Si/Ti-terminated TiSi(210) with one Ti atom 3.1 Å below the surface replaced by Pt, b < c < a setting | BEEF-vdW on rescaled rev-vdW-DF2 geometries (remark: the same calculation in rev-vdW-DF2 missed its lab check on pure metals) | E_f(Pt_Ti) with respect to solid Pt and Ti 1.53 eV | energy change on moving the impurity to this site from an equivalent site 5.1 Å below the surface -0.20 eV
ZrO₂ + 12.5 at.% Gd (cation basis), orthorhombic Pbca, antipolar, with 3.12% of O sites empty to balance the dopant charge, polar-phase (001) in-plane lattice, ε∥ = 0%, this phase in its lowest-energy epitaxial orientation, single quasirandom Zr₂₈Gd₄O₆₂ supercell | LDA (remark: not checked against measurements; 4f levels left out) | calculated band-gap energy (counting any defect levels) 3.7 eV